{"compound": "MgZnO2", "space_group": "Cmmm", "system": "-0.8% biaxial strain in the (001) plane", "method": "rigid-ion Morse (force field)", "energy difference ΔE with respect to the unstrained lattice [meV atom⁻¹]": 0.450, "avg. in-plane stress (+ = tension) [GPa]": -0.702}
{"compound": "tetragonal ordered AgIn0.5Ga0.5S2", "space_group": "I-4", "system": "-0.8% [001] uniaxial strain", "method": "PBE+D3(BJ)", "energy difference ΔE with respect to the unstrained lattice [meV atom⁻¹]": 0.113, "uniaxial stress (tension positive) [GPa]": -0.196}
{"compound": "rhombohedral SnSi6C7", "space_group": "R3m", "system": "uniaxially strained by -2.25% along [0001], zero transverse strain", "method": "PET-MAD-S 1.6+D3(BJ) (machine-learned potential)", "energy difference ΔE with respect to the unstrained lattice [meV atom⁻¹]": 8.824, "uniaxial stress (tension positive) [GPa]": -11.59}
{"compound": "rhombohedral Li2Co3TaO8", "space_group": "R-3m", "system": "+1% [0001] uniaxial strain", "method": "PET-MAD-S 1.6 (machine-learned potential)", "energy difference ΔE with respect to the unstrained lattice [meV atom⁻¹]": 0.710, "uniaxial stress (tension positive) [GPa]": 2.300}
{"compound": "BiCl3", "system": "nanosheet, +1.6% in-plane uniaxial strain perpendicular to the shortest lattice vector", "method": "GGA-PBE", "energy difference ΔE with respect to the unstrained lattice [meV atom⁻¹]": 0.067, "uniaxial stress (tension positive) [N/m]": 0.125}
{"compound": "tetragonal ScZr2C3", "space_group": "I4/mmm", "system": "+4.5% (110) biaxial strain, out-of-plane dimension fixed", "method": "CHGNet 0.3.0 (machine-learned potential)", "energy difference ΔE with respect to the unstrained lattice [meV atom⁻¹]": 69.12, "avg. in-plane stress (+ = tension) [GPa]": 16.61}
{"compound": "trigonal MnFeNi", "space_group": "P3m1", "system": "applied [0001]–[1-100] shear of +1.8%", "method": "MEAM (force field)", "energy difference ΔE with respect to the unstrained lattice [meV atom⁻¹]": 0.538, "shear stress τ [GPa]": 0.838}
{"compound": "orthorhombic Ga3P2As", "space_group": "Imm2", "system": "+2.4% [001] uniaxial strain", "method": "PET-OMAD-S+D3(BJ) (machine-learned potential)", "energy difference ΔE with respect to the unstrained lattice [meV atom⁻¹]": 2.877, "uniaxial stress (tension positive) [GPa]": 1.977}
{"compound": "trigonal ordered Ge0.5Si0.5O2", "space_group": "P321", "system": "+1% [0001] uniaxial strain", "method": "GGA-PBEsol", "energy difference ΔE with respect to the unstrained lattice [meV atom⁻¹]": 0.884, "uniaxial stress (tension positive) [GPa]": 1.740}
{"compound": "trigonal Cu2CdSnO4", "space_group": "P-3m1", "system": "uniaxially strained by -3% along [1-100], zero transverse strain", "method": "SevenNet-l3i5 (machine-learned potential)", "energy difference ΔE with respect to the unstrained lattice [meV atom⁻¹]": 5.308, "uniaxial stress (tension positive) [GPa]": -3.801}
{"compound": "monoclinic In2SiGeO7", "space_group": "Cm", "system": "+0.8% [001] uniaxial strain", "method": "GGA-PBEsol", "energy difference ΔE with respect to the unstrained lattice [meV atom⁻¹]": 0.281, "uniaxial stress (tension positive) [GPa]": 1.064}
{"compound": "trigonal Ga2SiTe", "space_group": "P3m1", "system": "+2% biaxial strain parallel to (0001)", "method": "PET-OMat-S+D3(BJ) (machine-learned potential)", "energy difference ΔE with respect to the unstrained lattice [meV atom⁻¹]": 7.804, "avg. in-plane stress (+ = tension) [GPa]": 2.404}
{"compound": "wurtzite InN", "space_group": "P6_3mc", "system": "+3% biaxial strain parallel to (0001)", "method": "LDA (VWN)", "remark": "doubtful: it includes the strain energy of another functional's geometry", "energy difference ΔE with respect to the unstrained lattice [meV atom⁻¹]": 32.69}
{"compound": "rhombohedral K3Cu3As2", "space_group": "R-3m", "system": "+3% (0001) biaxial strain, out-of-plane dimension fixed", "method": "r²SCAN", "energy difference ΔE with respect to the unstrained lattice [meV atom⁻¹]": 6.828, "avg. in-plane stress (+ = tension) [GPa]": 1.516}
{"compound": "trigonal ordered AlSe0.75S0.25", "space_group": "P3m1", "system": "-1.5% (0001) biaxial strain, out-of-plane dimension fixed", "method": "DFT-LDA", "energy difference ΔE with respect to the unstrained lattice [meV atom⁻¹]": 4.470, "avg. in-plane stress (+ = tension) [GPa]": -2.064}
{"compound": "monoclinic MgPb4S3Se2", "space_group": "Cm", "system": "applied [001]–[010] shear of +3%", "method": "PET-OMAD-S (machine-learned potential)", "energy difference ΔE with respect to the unstrained lattice [meV atom⁻¹]": 2.898, "shear stress τ [GPa]": 1.221}
{"compound": "monoclinic ordered Si0.5Ge0.125Sn0.375", "space_group": "P2", "system": "applied [001]–[010] shear of +1.5%", "method": "GFN1-xTB (tight binding)", "energy difference ΔE with respect to the unstrained lattice [meV atom⁻¹]": 0.259, "shear stress τ [GPa]": 0.244}
{"compound": "beta-quartz SiO2", "system": "+2.4% (0001) biaxial strain, out-of-plane dimension fixed", "method": "Tersoff (force field)", "energy difference ΔE with respect to the unstrained lattice [meV atom⁻¹]": 11.66, "avg. in-plane stress (+ = tension) [GPa]": 5.259}
{"compound": "trigonal TiNbVN3", "space_group": "P3m1", "system": "+1.6% (11-20) biaxial strain, out-of-plane dimension fixed", "method": "CHGNet 0.3.0 (machine-learned potential)", "energy difference ΔE with respect to the unstrained lattice [meV atom⁻¹]": 8.490, "avg. in-plane stress (+ = tension) [GPa]": 8.221}
{"compound": "orthorhombic Nb2O5", "space_group": "Pbam", "system": "-0.5% [010] uniaxial strain", "method": "r²SCAN", "energy difference ΔE with respect to the unstrained lattice [meV atom⁻¹]": 0.027, "uniaxial stress (tension positive) [GPa]": -0.092}
{"compound": "monoclinic Ga6AsSb5", "space_group": "Cm", "system": "applied [001]–[010] shear of +1.5%", "method": "r²SCAN", "energy difference ΔE with respect to the unstrained lattice [meV atom⁻¹]": 0.514, "shear stress τ [GPa]": 0.392}
{"compound": "Ta3NbC4", "space_group": "R-3m", "system": "+3% biaxial strain in the (0001) plane", "method": "DFT-LDA", "remark": "doubtful", "energy difference ΔE with respect to the unstrained lattice [meV atom⁻¹]": 36.29}
{"compound": "α2-Ti3Ga", "system": "-1.5% [11-20] uniaxial strain", "method": "GGA-PBEsol", "energy difference ΔE with respect to the unstrained lattice [meV atom⁻¹]": 1.347, "uniaxial stress (tension positive) [GPa]": -2.084}
{"compound": "monoclinic Sn2Ge5Se7", "space_group": "C2/m", "system": "-2% [001] uniaxial strain", "method": "GGA-PBEsol", "energy difference ΔE with respect to the unstrained lattice [meV atom⁻¹]": 1.744, "uniaxial stress (tension positive) [GPa]": -1.154}